DFT results

When a substitutional As dopant neighboring a substitutional Pt dopant (As_Si–Pt_Si) in diamond cubic silicon (Fd-3m, #227) (charge -1, spin 1, about C3v symmetry, nucleus: Si with 4 Si at 2.36 to 2.37 Å, 3.8 Å from the atom with the most spin, mean of 6 alike) is calculated with PBEsol on HSE06 geometries (remark: the ground state is unsure; sensitive to the k-mesh; rough, as it's sensitive to the k-mesh; the isotropic part lacks core polarization), the isotropic ²⁹Si hyperfine coupling a is -9.81 MHz and the axial ²⁹Si hyperfine coupling b (A∥ = a + 2b) is -0.99 MHz.